First-principles data

GaHfNbO₆ (I4̄, no. 82), gap: HSE06, wavelength: 196, period: 102, width: 30, height: 152 by Meep, on r2SCAN with the gap of HSE06 => wire-grid transmittance at 196 nm 29 %